{"formula": "I in place of one Ta atom 4.0 Å below the Al-terminated Al3Ta(110) surface", "case": "I relaxes off the site", "xc": "BEEF-vdW on rescaled rev-vdW-DF2 geometries", "remark": "the same calculation in rev-vdW-DF2 missed its lab check on pure metals; a host atom moved far off its site", "I_Ta defect formation energy with chemical potentials fixed by gas-phase HI minus ½ H2 for I and the elemental solid for Ta [eV]": 4.70}
{"formula": "LaSn2", "sg": "Cmmm", "case": "r2SCAN structure, axes a < c < b", "xc": "DFT-PBEsol", "Sharvin conductance per unit area through the (111) plane [×10¹⁵ S/m²]": 0.431}
{"formula": "Si dangling bond back-bonded to two O atoms and one Si atom near the SiO2/Si0.75Ge0.25(110) interface (Si0.75Ge0.25 strained to Si)", "case": "1.4 Å into the amorphous SiO2 from interface 1, total charge 0, reaction: Si• + NH3 → Si-NH2 + H", "xc": "LC-ωPBE", "remark": "one path at one site in one model; the released atom ends up bonded, not free; an end point may not be fully relaxed; not checked against measurements", "energy of the initial state with respect to the neutral dangling bond plus free NH3 [eV]": 0.43}
{"formula": "4H-SiC", "sg": "P63mc", "case": "F on C's site, 4H polytype, charge +2, spin 1/2, on the quasi-cubic site of C, about Cs symmetry, nucleus: F with 2 Si at 1.87 to 1.90 Å, part of the defect, 2.5 Å from the atom with the most spin", "xc": "DD-PBE0 on HSE06 geometries", "remark": "this charge is never the stable one", "¹⁹F isotropic hyperfine interaction A_iso [MHz]": 1901, "axial component b of the fluorine-19 hyperfine interaction (A∥ = a_iso + 2b) [MHz]": 50.3, "Voronoi spin population of the atom [electrons]": 0.119}
{"formula": "wurtzite Al0.75Sc0.25N with Gd on 16.7% of the cation sites", "case": "stress-free, one quasi-random Al28Sc12Gd8N48 cell", "xc": "DFT (r2SCAN)", "remark": "not checked against measurements", "a-axis lattice constant [Å]": 3.356, "lattice constant c [Å]": 5.121}
{"formula": "AlMe3 adsorbed on bare Ge(100), with buckled dimers (p(2×2))", "case": "molecular adsorbate, areal density 0.78 nm⁻²", "xc": "r²SCAN+rVV10", "remark": "at best metastable, as a reacted form is lower in r2SCAN+rVV10", "surface deformation energy [eV]": 0.51, "adsorbate distortion energy [eV]": 1.87, "interaction energy (E_int) of the distorted fragments, adsorbate and surface [eV]": -3.20, "ΔEc,nl on adsorption (nonlocal dispersion term) [eV]": -0.40}
{"formula": "the reaction CH3C(O)NC* → CH3CO* + CN* on Cu(111)", "xc": "RPBE//rev-vdW-DF2", "barrier height from the adsorbed reactant to the transition state [eV]": 1.43}
{"formula": "w-AlN", "case": "Al-site vacancy (V_Al), charge -1, spin 1, about Cs symmetry, nucleus: Al with 4 N at 1.87 to 1.90 Å, 1.87 Å from the atom with the most spin", "xc": "PBEsol on HSE06 geometries", "remark": "the isotropic part lacks core polarization", "²⁷Al isotropic hyperfine coupling constant [MHz]": -9.85, "axial hyperfine coupling constant b of ²⁷Al with A∥ = a + 2b [MHz]": 0.40}
{"formula": "YSi", "sg": "Cmcm", "case": "off-stoichiometric, +0.2 at.% Y", "xc": "r²SCAN + dilute-defect thermodynamics", "remark": "this method missed its lab check on diffusion in compounds; a lower path may exist", "sum of effective vacancy formation and migration energies for Si vacancy diffusion along b at 300 °C [eV]": 4.63, "sum of effective vacancy formation and migration energies for Y vacancy diffusion along b at 300 °C [eV]": 6.45, "Ea = E_f + Em for diffusion along [010] mediated by Si antisite-vacancy pairs at 300 °C, effective value [eV]": 11.46, "Ea = E_f + Em for diffusion along [010] mediated by Y antisite-vacancy pairs at 300 °C, effective value [eV]": 4.12, "effective diffusion activation energy parallel to b at 300 °C, divacancy mechanism, including formation and migration terms [eV]": 5.47, "effective activation energy for diffusion via Si interstitials along the b axis at 300 °C (formation + migration) [eV]": 6.16}
{"formula": "cleavage of the Si–Si bond in the Si cluster model SiF3-Si(SiH3)3 by aqueous OH⁻", "case": "associative pathway, 3 additional explicit waters, etchant concentration 1 mol/L", "xc": "PBE0-D3(BJ)/SMD//B3LYP-D4", "remark": "this method missed its lab check; the change with temperature is unreliable", "base-10 logarithm of the per-bond Eyring rate in s⁻¹ at 80 °C and an etchant concentration of 1 mol L⁻¹": 4.4}
{"formula": "Ta(NH)F* dissociation to TaNF* + H* over ε-TaN(10-11) with N termination", "xc": "r²SCAN+rVV10//rev-vdW-DF2", "remark": "the same calculation in rev-vdW-DF2 missed its lab check", "barrier height from the adsorbed reactant to the transition state [eV]": 0.77}
{"formula": "gas-phase dissociative electron attachment e⁻ + In(CH2tBu)Cl2 → InCl2⁻ + CH2tBu", "xc": "B2GP-PLYP-D3(BJ)//ωB97X-D3(BJ)", "remark": "not checked against measurements", "reaction threshold energy from thermochemistry at 0 K [eV]": -0.69}
{"formula": "(0001)-oriented β-Si3N4 covered by OH and NH species at respective areal densities of 6.0 and 6.0 per nm²", "case": "etch step (*N)2(*NH)SiF + HF(g) + H2O(g) → (*N)2SiF2···*NH2 + H2O(g) (HF adding across the Si-N back bond (to *NH), with H2O as the proton's relay), A_cell = 1.50 nm²", "xc": "r²SCAN+rVV10", "remark": "not checked against measurements; the surface is metastable, as it has a lower form", "coadsorption energy E_coads of both reactant molecules (negative = bound) [eV]": -1.20, "energy of the separated products relative to the separated reactants [eV]": 0.20, "final-state energy relative to the separated reactants (products still adsorbed) [eV]": -0.35, "energy required to desorb the volatile reaction product [eV]": 0.55}
{"formula": "AlF3 (bulk)", "sg": "R-3c", "case": "etch reaction AlF3(s) + H(Me2amd)(g) → AlF2(Me2amd)(g) + HF(g) (Me2amd = N,N'-dimethylacetamidinate)", "xc": "r²SCAN+rVV10", "total reaction energy per atom removed [eV]": 3.02}
{"formula": "dication [Ce(C2H4NO2)(H2O)7]²⁺ in water", "case": "tricapped trigonal prismatic, doublet, ligand bound by 2 carboxyl O; ligand, in any protonation state: glycinate", "xc": "ωB97M-V/SMD//B3LYP-D4 with no outer waters", "E_HOMO [eV]": -9.035, "LUMO energy level (E_LUMO, potentially a diffuse state) [eV]": 0.231, "gas-to-solution transfer energy (continuum solvent model) [kJ mol⁻¹]": -968.2, "dipole moment (origin at the center of mass) [D]": 19.13}
{"formula": "Si(100)-(2×1), with one Br on each dimer atom", "case": "one impact of a neutral 15 eV Ar atom, incident along the normal, on a line that passes 0.93 Å from Br 2.1 Å above the top and 0.70 Å from Si at the top, slab at 0 K, at the moment of the greatest force on the projectile", "xc": "r²SCAN+rVV10 on r²SCAN geometries", "remark": "not checked against measurements; one trajectory, not a mean", "E_pot relative to the resting slab plus the isolated projectile [eV]": 8.32}
{"formula": "m-ZrO2", "case": "Pt atom occupying a Zr lattice site (Pt_Zr), charge -2, atom: Zr with 7 O at 1.96 to 2.30 Å, 4.1 Å from the defect", "xc": "DFT (r2SCAN)", "QTAIM atomic charge of Zr in the ground state [e]": 2.63, "defect-induced change in the Bader charge on zirconium [e]": -0.03}
{"formula": "InGaZnO4", "sg": "P2/m", "case": "Y atom occupying a Ga lattice site (Y_Ga), row-ordered Ga/Zn, charge state 0", "xc": "DFT (r2SCAN)", "remark": "such values missed their lab check, which had only other elements", "initial-state Ga 2p core-level binding energy shift relative to the pristine crystal for an atom 3.2 Å from the defect center [eV]": -0.05, "average change in zinc 2p binding energy from its perfect-crystal value for 2 atoms 3.2 Å from the defect center (initial-state approximation) [eV]": 0.02, "average change in zinc 2p binding energy from its perfect-crystal value for 4 atoms 3.4 Å from the defect center (initial-state approximation) [eV]": 0.03, "average change in gallium 2p binding energy from its perfect-crystal value for 2 atoms 3.4 Å from the defect center (initial-state approximation) [eV]": -0.07, "initial-state In 3d core-level binding energy shift relative to the pristine crystal for an atom 3.7 Å from the defect center [eV]": 0.00, "initial-state Ga 2p core-level binding energy shift relative to the pristine crystal for an atom 4.6 Å from the defect center [eV]": -0.09}
{"formula": "amorphous In-Zn oxide (In:Zn = 1:3)", "case": "O atom (bonded to 2 In and 2 Zn; 2.89 Å from the defect) at an O vacancy holding one H (charge -1; as H on metal; the missing O was bonded to 2 In and 2 Zn; nearest metals Zn at 1.8 Å, In at 2.0 Å, In at 2.3 Å, Zn at 2.4 Å and Zn at 3.3 Å)", "xc": "HSE06 on r²SCAN geometries", "remark": "such values missed their lab check; a learned potential made the glass; it may ionize in a larger cell; metals trap two of the electrons, and in HSE06 such forms are almost never as stable as charge +1", "oxygen-17 quadrupolar coupling C_Q [MHz]": 2.28}
{"formula": "the aqueous equilibrium [TaO(OH)3(H2O)2] + C4H6O4 ⇌ [TaO(C4H5O4)(OH)2(H2O)2] + H2O", "case": "ligand, in any protonation state: succinate", "xc": "LC-ωPBE-D3(BJ)/SMD//B3LYP-D4 with no outer waters", "remark": "not checked against measurements, and ωB97M-V/SMD's mean absolute error on binding constants is 8.1 log units", "decadic logarithm of Keq at 25 °C": 4.2}
{"formula": "Mg-Ta co-doped wurtzite AlN with 8.33% Mg and 4.17% Ta on the cation sites", "case": "zero external stress, random alloy modelled by one Al42Mg4Ta2N48 SQS, no domain walls", "xc": "r²SCAN+rVV10", "remark": "not checked against measurements", "elastic constant C11 [GPa]": 371, "elastic constant C12 [GPa]": 137, "elastic constant C13 [GPa]": 113, "elastic constant C33 [GPa]": 327, "elastic constant C44 [GPa]": 113}
{"formula": "IrSi", "sg": "Pnma", "case": "stoichiometric compound", "xc": "PBEsol + transition-state theory with r²SCAN vibrations", "remark": "the same calculation in r2SCAN missed its lab check on diffusion in compounds; the perfect crystal would probably distort at 0 K; a lower path may exist; the crystal distorts easily, so it may depend on the cell; may not be converged with the cell's size", "diffusion activation energy Q of Ir in the c direction at 300 °C (net atomic transport, not tracer) [eV]": 4.04, "log₁₀ of the c-axis Ir diffusivity for net mass transport (not the tracer diffusivity) in cm²/s at 100 °C": -56.9, "log₁₀ of the c-axis Ir diffusivity for net mass transport (not the tracer diffusivity) in cm²/s at 300 °C": -37.8, "log₁₀ of the c-axis Ir diffusivity for net mass transport (not the tracer diffusivity) in cm²/s at 400 °C": -32.5}
{"formula": "Ru(0001) with one fcc-bound H atom per top-layer Ru atom", "case": "N atom (bonded to 2 C and Zr; one of 3 alike) of intact adsorbed Zr(NMe2)4, 0.99 nm⁻² coverage", "xc": "PBEsol ΔSCF on r²SCAN+rVV10 geometries", "remark": "not checked against measurements; partly dissociated, with a bond stretched by over 18%; a bond of the surface opens; the hole is probably overscreened in this small cell; a charge-transfer final state, so the main line may lie higher", "ΔBE(N 1s) vs. N bonded to 2 C and Zr in Zr(NMe2)4(g), after adding the work function Φ of the adsorbate-free surface [eV]": -0.25}
{"formula": "porous OSG low-k dielectric (SiCOH) with Si:CH3 = 3:2 (represented by Si27C18O45H54)", "case": "one CH4 molecule, lowest-energy interstitial site of one cell, centre 2.55 Å from the nearest pristine host atom, shortest nonbonded contact H···H 2.34 Å", "xc": "r²SCAN on r²SCAN+rVV10 geometries", "remark": "not checked against measurements; the glass is a bond-switching model", "solution energy (relative to the free gas, negative if bound) [eV]": -0.04}